Calculated properties

- orthorhombic Zn7S3Te4 [Imm2, #44], neutral vacant sulfur site (site 1 of 2), 28-atom host supercell: SCAN0 theoretical widest gap near the Fermi level 2.312 eV, theoretical gap between filled and empty levels 2.312 eV
- rhombohedral perovskite LaCuO3, bromine on the copper site, 1-in-8 replacement: vdW-DF-cx density of states within about 0.4 eV of the Fermi level 0.215 states/eV per atom
- monoclinic ordered CsHgBrI1.5Cl0.5 [Pm, #6]: LDA (remark: doubtful: it includes the strain energy of another functional's geometry) energy of mixing from CsHgBrI2 and CsHgBrCl2 in the P21/m structure 4.233 meV/atom
- trigonal PdNiCuIn2 [P3m1, #156]: MACE-MPA-0 (machine-learned potential) elastic constant C44 21.26 GPa, Poisson's ratio (Hill average) 0.378